{"formula": "amorphous Ga-Zn oxide (Ga:Zn = 5:1)", "case": "O atom (neighbours Ga at 1.91 Å (which has 5 O), Ga at 1.92 Å (5 O), Zn at 2.02 Å (5 O); 2.94 Å from the defect) at an O vacancy (charge 0; the missing O was bonded to 2 Ga and 2 Zn; nearest metals Ga at 1.5 Å, Ga at 1.7 Å, Zn at 2.5 Å, Zn at 2.6 Å and Ga at 3.3 Å)", "xc": "LAK with a full core hole on r2SCAN geometries", "remark": "such values missed their lab check; a learned potential made the glass", "defect-induced shift of the same atom's O K-edge onset [eV]": -0.54, "shift in the center of gravity of the O K-edge absorption relative to the same atom without the defect [eV]": 0.11}
{"formula": "(2×1)-reconstructed Ge(100) surface with one OH/H pair on every dimer and all OH on the same side of the row", "case": "etch step (*Ge)2(*GeH)Ge(OH) + HCl(g) → (*Ge)2GeCl(OH) + *GeH2 (HCl breaking the Ge-Ge dimer bond), the Ge whose 2.51 Å bond is severed, initially bonded to O (1.80 Å) and Ge (2.44, 2.45, 2.51 Å), simulation cell of 1.28 nm²", "xc": "rev-vdW-DF2//r2SCAN+rVV10", "remark": "r2SCAN+rVV10 missed its lab check on barriers; a higher saddle may lie on the way; a lower path may exist", "barrier height relative to the separated reactants [eV]": 0.74, "reverse barrier [eV]": 1.40}
{"formula": "Ru_Ni substitution at the Σ3 (111)[1-10] STGB in CsCl-type NiAl", "case": "solute coverage of 1.76 nm⁻²", "xc": "RPBE", "remark": "not checked against measurements", "segregation energy from the same sort of site in bulk NiAl (negative if bound) at the most stable site [eV]": -0.13}
{"formula": "ZrSSe/SnS2 heterobilayer, ZrSSe top layer (Se-Zr-S from below) offset by 1/6 of the cell's long diagonal from AbC CbA stacking", "case": "strain-matched to a common lattice, stacking letters run upward with anion sites capitalized, AbC AcB falls at 1/3", "xc": "r2SCAN+rVV10", "remark": "not checked against measurements", "stacking energy ΔE_stack relative to the AbC AcB registry [meV per unit cell]": 40.26, "vertical distance between the nearest atomic planes of adjacent layers [Å]": 3.464, "potential step (top vacuum minus bottom vacuum) [mV]": 1.3}
{"formula": "sphalerite zinc telluride", "case": "F(Te) defect, off-centre F configuration, q = +1, n_def = 1 × 10^20 cm^-3, phonon–electron scattering omitted", "xc": "r2SCAN + T-matrix and Boltzmann transport", "remark": "this method missed its lab check on dopants that give free carriers; the defect's scattering is probably a little low", "mean phonon-defect scattering rate τ⁻¹ at 0.5 THz from the force-constant perturbation VK alone [ns⁻¹]": 0.96, "mean phonon-defect scattering rate τ⁻¹ at 1 THz from the force-constant perturbation VK alone [ns⁻¹]": 80, "mean phonon-defect scattering rate τ⁻¹ at 1.5 THz from the force-constant perturbation VK alone [ns⁻¹]": 70, "mean phonon-defect scattering rate τ⁻¹ at 2 THz from the force-constant perturbation VK alone [ns⁻¹]": 71}
{"formula": "amorphous GaZnO_x (Ga/Zn = 1/1)", "case": "O atom (bonded to 2 Ga and 1 Zn; 3.49 Å from the defect) at interstitial H (charge -1; as H on metal; nearest metals Zn at 1.6 Å, Zn at 1.7 Å, Ga at 2.8 Å, Ga at 3.3 Å and Zn at 3.4 Å)", "xc": "LAK on r2SCAN geometries", "remark": "such values missed their lab check; a learned potential made the glass; usually not the lowest form at this charge; includes a lasting rearrangement of the glass", "nuclear quadrupole coupling constant C_Q of ¹⁷O [MHz]": 4.26}
{"formula": "MoO2Cl adsorbed on Si-terminated Mo3Si(110) precovered with 11.8 O per nm²", "case": "1.35 nm² cell", "xc": "RPBE//rev-vdW-DF2", "remark": "the same calculation in rev-vdW-DF2 missed its lab check on clean surfaces; the surface itself rearranges; the layer rearranges into a higher form than its reference, and a lower one may exist; the layer has a lower arrangement that the search missed; the clean surface was searched harder than the layer", "E_ads − E_ads(clean surface), positive if weaker [eV]": 1.02}
{"formula": "amorphous InZnO_x (In/Zn = 1/3)", "case": "O atom (bonded to 4 Zn; 2.85 Å from the defect) at interstitial H (charge +1; as a hydroxyl; nearest metals Zn at 2.3 Å, In at 2.5 Å, In at 2.5 Å, In at 2.7 Å and In at 2.8 Å)", "xc": "r²SCAN", "remark": "not checked against measurements; a learned potential made the glass; without the cell's charged background, about 0.2 eV higher per unit of positive charge; with the core hole its sign may differ", "O 1s XPS binding energy shift (initial-state approximation) referenced to the mean of all O sites in the defect-free film [eV]": 0.12, "initial-state contribution to the O 1s binding energy shift, referenced to the same atom with no defect present [eV]": 0.04}
{"formula": "gaseous TaCl4(OtBu)", "case": "name: (tert-butoxo)tetrachlorotantalum", "xc": "G0W0@ωB97X-D3(BJ)//ωB97X-D3(BJ)", "remark": "not checked against measurements", "EB of occupied level 13 (numbered from the HOMO, degenerate levels grouped) [eV]": 13.9, "EB of occupied level 14 (numbered from the HOMO, degenerate levels grouped) [eV]": 14.3, "EB of occupied level 15 (numbered from the HOMO, degenerate levels grouped) [eV]": 14.4, "EB of occupied level 16 (numbered from the HOMO, degenerate levels grouped) [eV]": 15.0, "EB of occupied level 17 (numbered from the HOMO, degenerate levels grouped) [eV]": 16.4, "EB of occupied level 18 (numbered from the HOMO, degenerate levels grouped) [eV]": 17.2}
{"formula": "zircon (ZrSiO4)", "case": "(H(i)–La(Zr)) defect complex, charge 0, C1 symmetry, local vibrational mode: the highest of 4, mainly a stretch of O-H", "xc": "r²SCAN", "mode kinetic energy fraction on the defect H": 0.94, "modal KE fraction (O neighbour, 0.99 Å from defect H)": 0.06, "angle between the c axis and the displacement of the defect H atom [deg]": 86}
{"formula": "amorphous InZnO_x (In/Zn = 1/2)", "case": "O atom (bonded to 3 In and 2 Zn; 3.30 Å from the defect) at an O vacancy with one H 2.4 Å away (charge -1; as H on metal; the missing O was bonded to 2 In and 2 Zn; the metals nearest to the vacant site are In at 1.8 Å, Zn at 2.2 Å, In at 2.4 Å, Zn at 2.4 Å and Zn at 3.5 Å)", "xc": "r²SCAN", "remark": "such values missed their lab check; a learned potential made the glass; it may ionize in a larger cell; metals trap two of the electrons, and in HSE06 such forms are almost never as stable as charge +1", "nuclear quadrupole coupling constant C_Q of ¹⁷O [MHz]": 1.22, "EFG tensor asymmetry": 0.38}
{"formula": "OH-terminated α-quartz SiO2(0001) with 9.7 OH nm⁻² as geminal silanols", "case": "N atom (in C6H20AlN3; bonded to H, 2 C and Al; donating an H bond to O; N-C 1.48 to 1.49 Å, N-Al 1.98 Å) of reacted Al(NMe2)3 (turned into C6H20AlN3 (with H2 from the slab, on O)), surface coverage 0.70 nm⁻²", "xc": "HSE06 ΔSCF on r2SCAN+rVV10 geometries", "remark": "not checked against measurements; other products may be lower", "N 1s CLS (reference: N bonded to 2 C and Al in gas-phase Al(N(CH3)2)3) [eV]": 3.77}
{"formula": "clean Ir(111)", "case": "band of the C-H stretch of CH bonded to two C, Ir and Ru (one mode per cell) at the reacting site after the step Ru(EtCp)2 → C14H17Ru* + H* (Ru(EtCp)2 dissociates at a C-H bond of an ethyl's CH3), cell area 1.0 nm²", "xc": "r2SCAN+rVV10", "remark": "the product may have lower forms", "average bond length for the stretching mode [Å]": 1.140, "Cartesian interatomic force constant along the bond [eV/Å²]": 19.9}
{"formula": "hexagonal niobium nitride (NbN)", "sg": "P-6m2", "case": "interstitial Re (Re(i)) diffusion", "xc": "optB86b-vdW on r2SCAN geometries", "remark": "not checked against measurements", "Em in the (001) plane [eV]": 1.53, "migration barrier in all three dimensions [eV]": 2.10, "dissolution energy of Re at the rate-limiting saddle point (reference: bulk rhenium) [eV]": 13.67}
{"formula": "H-terminated AlN(0001) apart from the reaction site", "case": "reaction OH* + H* → H2O(g) (recombinative desorption) at two neighbouring top atoms (Al-OH and Al-H), 3/4 ML H, 1.00 nm² supercell", "xc": "RPBE//r2SCAN+rVV10", "remark": "r2SCAN+rVV10 missed its lab check on barriers; a higher saddle may lie on the way", "activation energy [eV]": 2.10, "reverse reaction barrier relative to the adsorbed product state [eV]": 0.08, "overall kinetic barrier for reaction and desorption (largest cumulative climb between any state and a later one) [eV]": 3.25}
{"formula": "the reaction SiH2I2* → SiHI2* + H* on Si-terminated PtSi(011) (axes b < a < c) precovered with 5.1 F per nm²", "case": "1.58 nm² cell", "xc": "rev-vdW-DF2", "remark": "this method missed its lab check on clean surfaces' barriers; any barrier to entering the layer is left out", "Ea,app (from the gas-phase reactant) [eV]": 0.01}
{"formula": "wurtzite gallium nitride", "case": "(Mn(Ga)–In(Ga)) defect complex, charge +1, spin 3/2, about C1 symmetry, nucleus: In with 4 N at 2.09 to 2.16 Å, part of the defect, 3.21 Å from the atom with the most spin", "xc": "PBEsol on HSE06 geometries", "quadrupolar coupling constant CQ of ¹¹⁵In [MHz]": 115, "spin-up minus spin-down electron count in the atom's Voronoi cell [electrons]": 0.009}
{"formula": "the reactant complex of the gas-phase protolysis WO(NH2)2F2 + NH3 → WO(NH2)3F + HF", "case": "singlet", "xc": "PBE0-D3(BJ)//ωB97X-D3(BJ)", "remark": "not checked against measurements", "enthalpy minus the summed enthalpies of the isolated reactants, all at 298 K [kJ mol⁻¹]": -71.4}
{"formula": "hydroxylated monoclinic HfO2(-111), with 2.3 terminal OH and 2.3 bridging OH per nm²", "case": "surface Hf atom (bonded to 6 O, and to Cl of the adsorbate; 1.9 Å below the adsorbate-free surface's top heavy atom; one of 2 alike) beside intact adsorbed SnCl4, coverage 0.76 per nm²", "xc": "r2SCAN ΔSCF on r2SCAN+rVV10 geometries", "remark": "its lab check passed, but had no case like this; its calibration, in a metal, may not carry over; a bond of the surface opens; less sure for a transition metal in a compound", "Hf 4f7/2 binding energy (referenced to the vacuum level of the adsorbate-free surface, calibrated to one measured line) [eV]": 21.33}
{"formula": "unsupported (001) nanosheet of 5 cation layers taken from the θ polymorph of Al2O3 (C2/m)", "case": "indices based on a 11.8 × 2.9 × 5.6 Å unit cell, bare surfaces", "xc": "LDA on r2SCAN+rVV10 geometries", "remark": "not checked against measurements", "surface energy σ (mean of both faces) [J m⁻²]": 2.05, "magnitude of the vacuum-level offset between the two faces [eV]": 1.66}
{"formula": "hydroxyl-covered monoclinic ZrO2(-111) with a bridging OH density of 4.5 × 10¹⁴ cm⁻²", "case": "O atom (bonded to C and Si; one of 3 alike) of intact adsorbed (3-aminopropyl)triethoxysilane, surface coverage 0.75 nm⁻²", "xc": "HSE06 ΔSCF on r2SCAN+rVV10 geometries", "remark": "not checked against measurements; a bond of the surface opens", "core-level O 1s binding-energy shift (relative to O bonded to C and Si in gaseous APTES) [eV]": 0.33}
{"formula": "(001) face of silicon (2×1 structure, rest of the surface covered with H)", "case": "band of the Si-B stretch of BH2 bonded to Ge and Si (one mode per cell) at the reacting site after the step BH3(g) → BH2* + H* (at the two atoms of one dimer (bare Si and bare Ge)), cell area 2.4 nm²", "xc": "GGA-PBEsol", "remark": "other bonds also changed, which the equation doesn't show; the product may have lower forms", "average bond length for the stretching mode [Å]": 2.069}
{"formula": "the reaction SiH2I2* → SiHI2* + H* on Si-terminated TaSi2(10-12) precovered with 7.9 CH3 per nm²", "case": "1.53 nm² cell", "xc": "optB88-vdW//rev-vdW-DF2", "remark": "the same calculation in rev-vdW-DF2 missed its lab check on clean surfaces' barriers; the layer has a lower arrangement that the search missed; the surface itself rearranges; the saddle is mainly another motion than the bond's breaking", "Ea,app (from the gas-phase reactant) [eV]": 0.17}
{"formula": "hafnon (hafnium silicate)", "case": "(F(O)–Al(Si)) defect complex, charge -1, spin 1/2, about Cs symmetry, nucleus: Si with 4 O at 1.60 to 1.63 Å, 3.6 Å from the atom with the most spin", "xc": "PBEsol on HSE06 geometries", "remark": "this charge is never the stable one; the isotropic part lacks core polarization", "Fermi-contact hyperfine coupling a for silicon-29 [MHz]": -1.42, "silicon-29 dipolar hyperfine coupling constant (A∥ − A_iso)/2 [MHz]": -1.48}